At the r2SCAN level, sodium rhodizonate (NaC3O3) shows a calculated band gap of 1.02 eV.
At the r2SCAN+U level, rubidium nickel oxide (Rb2NiO2) (space group I4/mmm) shows a shear modulus of 12.9 GPa, a Young's modulus of 33.9 GPa, a Poisson ratio of 0.31, a density of 3.85 g/cm³, a hydrostatic bulk modulus of 29.0 GPa and a universal anisotropy index of 0.94.
At the r2SCAN level, cesium scandium vanadium oxide (CsScV2O7) (space group C2) shows an electron mass (along a) of 2.7 m_e, an electron mass (along b) of 5.3 m_e and an electron mass (normal to the ab plane) of 26 m_e.
At the r2SCAN level, plutonium rhodium iridium germanide (PuRhIrGe2) (space group I-4m2) shows a sizes of spin moments (with spin-orbit coupling, Pu) of 4.84 μB and a net spin moment (with spin-orbit coupling) of 5.20 μB per formula unit.
According to r2SCAN, NiPtAg2 intermetallic (space group P4mm) has a plasma frequency of 4.87 eV, a rms Fermi velocity of 4.96 ×10⁵ m/s, a resistivity times mean free path of 11.9 ×10⁻¹⁶ Ω m², a lowest plasma frequency of 3.37 eV, a highest plasma frequency of 5.46 eV and a resistivity times mean free path along best axis of 9.22 ×10⁻¹⁶ Ω m².
At the r2SCAN level, K5SbO5 (space group C2) shows a calculated least direct gap with spin-orbit coupling of 2.08 eV.
According to r2SCAN, thallium cadmium fluoride (Tl2CdF8) (space group C2/m) has an electron effective mass of 0.45 m_e.
According to r2SCAN+rVV10, WMo3Se2S6 (space group P-6m2) has a calculated least direct gap slope with log volume of -2.07 eV and a hydrostatic bulk modulus of 40.3 GPa.
At the r2SCAN level, TaNb2Mn9 intermetallic (space group R-3m) shows a nearest neighbours (Mn–Mn) of 2.41 Å, a nearest neighbours (Nb–Mn) of 2.82 Å and a nearest neighbours (Ta–Mn) of 2.87 Å.
According to r2SCAN+rVV10 shifted to the HSE06 gap, C10H16CuIN4S2 (space group C2/c) has a refractive index at long wavelengths of 1.81, an electronic permittivity of 3.28, a refractive index at 589 nm of 1.86, a birefringence at long wavelengths of 0.286, a birefringence at 589 nm of 0.332 and a Abbe number of 21.
According to r2SCAN, Dy2Al3Si2 (space group C2/m) has a states at the Fermi level of 0.27 per eV per atom.
At the r2SCAN level, MnPd5Ga intermetallic (space group P4/mmm) shows a mean Bader basin volume (Mn) of 11.1 Å³, a mean Bader basin volume (Pd) of 17.3 Å³ and a mean Bader basin volume (Ga) of 11.3 Å³.